Cleavage through a sheet of Se on Si sites in the (001) plane of MoSi2 (I4/mmm) (C11b structure, 2.44 Se per nm² or 1 per 4 primitive cells of the plane, neutral cell, cut between atomic planes 1.33 Å apart, with Si outermost on both sides) was studied in PBEsol on rescaled r²SCAN geometries (remark: not checked against measurements), where its change in relaxed cleavage energy per selenium atom (energy of segregation from the crystal to the cleaved surface, negative means embrittlement) equals -2.70 eV, its relative change in relaxed cleavage energy compared with the pristine crystal equals -20.1 % and its relaxed work of separation W_sep (both surfaces combined) equals 4.21 J/m2.